At the DD-PBE0 on HSE06 geometries level, Al substituting for Zr next to C substituting for O in m-zirconia (charge +2, spin 1/2, on the O site with 3 Zr at a mean 2.09 Å, about C1 symmetry, nucleus: Zr with 7 O at 2.03 to 2.36 Å, 3.41 Å from the atom with the most spin) (remark: the isotropic part is numerically unsure by about 3 MHz; the isotropic part lacks core polarization) shows an isotropic component of the ⁹¹Zr hyperfine tensor of -6.54 MHz.
At the r2SCAN on HSE06 geometries level, Zr substituting for Hf next to the N interstitial in monoclinic hafnium oxide (charge 0, spin 1/2, about C1 symmetry, nucleus: Zr with 7 O at 2.05 to 2.32 Å and 1 N at 2.73 Å, part of the defect, 2.73 Å from the atom with the most spin) (remark: this charge is never the stable one; the isotropic part is numerically unsure by about 3 MHz; the isotropic part lacks core polarization; in a test radical the isotropic part was over 25% off the all-electron value) shows an isotropic component of the ⁹¹Zr hyperfine tensor of 5.92 MHz.
At the DD-PBE0 on HSE06 geometries level, Ga substituting for Hf next to La substituting for Zr in HfZrO₄ (HZO) (space group No. 7) (polar orthorhombic phase, Hf and Zr in alternate (001) planes, charge -1, spin 1/2, about C1 symmetry, nucleus: Zr with 7 O at 2.05 to 2.30 Å, 2.15 Å from the atom with the most spin) (remark: this charge is never the stable one; the isotropic part is numerically unsure by about 3 MHz; the isotropic part lacks core polarization) shows an isotropic component of the ⁹¹Zr hyperfine tensor of 13.0 MHz.